crystal & system & method & remark & result \\
\hline
CH$_3$C(CH)OH* on Ir(100) & - & rev-vdW-DF2 & - & shortest bond from adsorbate C to surface Ir 2.06 Å; shortest bond from adsorbate O to surface Ir 2.19 Å; C-H bond length within the adsorbate 1.10 Å; longest C-C bond length within the adsorbate 1.52 Å; C-O bond length within the adsorbate 1.49 Å; O-H bond length within the adsorbate 0.98 Å \\
2H-aluminum nitride & pair made of hafnium substituting for aluminum and titanium substituting for aluminum, charge -1, spin 3/2, about C1 symmetry, nucleus: Al with 4 N at 1.82 to 1.91 Å, 3.12 Å from the atom with the most spin & DD-PBE0 on HSE06 geometries & the ground state is unsure; the isotropic part lacks core polarization & isotropic ²⁷Al hyperfine coupling a 12.2 MHz; axial ²⁷Al hyperfine coupling b (A∥ = a + 2b) 0.72 MHz \\